La2LuO6Y (Pm), under uniaxial strain of -3% in the [001] direction, other dimensions fixed by PBE → elastic strain energy 10.14 meV/atom, σ_uniaxial (tensile > 0) -7.062 GPa
ordered PtS0.75SeTe0.25 (Pm), (001) in-plane biaxial strain of +1% by rev-vdW-DF2 → elastic strain energy 1.131 meV/atom, average in-plane normal stress (+ tensile, − compressive) 0.884 GPa
monoclinic NaOH (P21/m), +2% biaxial strain in the (001) plane, other dimensions held by r2SCAN → elastic strain energy 2.833 meV/atom, average in-plane normal stress (+ tensile, − compressive) 2.062 GPa
Ba3O9Ru2Zr (P63/mmc), (0001) in-plane biaxial strain of -3.6% by PBEsol (remark: doubtful) → elastic strain energy 31.79 meV/atom
diindium trisulfide (R-3m), (0001) in-plane biaxial strain of -0.75% by PBE+D3(BJ) → elastic strain energy 1.152 meV/atom, average in-plane normal stress (+ tensile, − compressive) -1.083 GPa
ordered Ge0.625Si0.375 (Pmm2), [100] axis strained uniaxially by +1.5% by MACE-MPA-0 (machine-learned potential) → elastic strain energy 1.735 meV/atom, σ_uniaxial (tensile > 0) 1.663 GPa
C4Ta2TiV (Pmmm), (010) in-plane biaxial strain of -0.8% by PET-OMat-S (machine-learned potential) → elastic strain energy 2.880 meV/atom, average in-plane normal stress (+ tensile, − compressive) -5.595 GPa
Mo3NbS3Se2Te3 (Pm), [100] axis strained uniaxially by +0.75% by PBE+D3(BJ) → elastic strain energy 0.338 meV/atom, σ_uniaxial (tensile > 0) 0.956 GPa
CN2Ta3 (Amm2), [100] axis strained uniaxially by +1.6% by PBEsol → elastic strain energy 5.537 meV/atom, σ_uniaxial (tensile > 0) 9.741 GPa
Ru2P (Pnma), +1% biaxial strain in the (001) plane by SevenNet-l3i5 (machine-learned potential) → elastic strain energy 0.992 meV/atom, average in-plane normal stress (+ tensile, − compressive) 1.181 GPa
MoS6TiW, isolated sheet, uniaxially strained in-plane by +0.5%, normal to a shortest lattice vector by PBE → elastic strain energy 0.226 meV/atom, σ_2D (uniaxial, tensile positive) 0.546 N/m
ordered Zr0.5Ti0.5O2 (P2/c), (010) in-plane biaxial strain of -1% by BLYP (remark: doubtful: it includes the strain energy of another functional's geometry) → elastic strain energy 7.787 meV/atom
Ga3O6Sc (Cm), (001) in-plane biaxial strain of +3% by PET-OMAD-S (machine-learned potential) → elastic strain energy 11.47 meV/atom, average in-plane normal stress (+ tensile, − compressive) 5.651 GPa
PtPdSi2 (P21/m), -1% uniaxial strain along [100] by PET-OMat-S (machine-learned potential) → elastic strain energy 0.763 meV/atom, σ_uniaxial (tensile > 0) -1.635 GPa
Cd2MgTe3 (P3m1), under uniaxial strain of +2.4% in the [11-20] direction, other dimensions fixed by MACE-MPA-0 (machine-learned potential) → elastic strain energy 3.295 meV/atom, σ_uniaxial (tensile > 0) 1.207 GPa
BN (F-43m), +2% biaxial strain in the (001) plane, other dimensions held by GFN1-xTB (tight binding) → elastic strain energy 13.55 meV/atom, average in-plane normal stress (+ tensile, − compressive) 17.68 GPa